Simulation summary

* Y₃Au₄Si₄ (space group Immm): GGA-PBEsol bulk elastic modulus 121 GPa
* SrPd₂Ge₂ (space group I4/mmm), (100)-oriented surface, 6.6 Å slab: r²SCAN E_surf 1.0 J m-2
* TaCrN (space group P31m): GGA-PBEsol lowest Γ-point phonon frequency excluding acoustic modes (imaginary reported as negative) 120.4 cm⁻¹
* La₂Sc₂BiSb (space group I4mm), (100)-oriented surface, 9.0 Å slab: vdW-DF3-opt2 work function 3.5 eV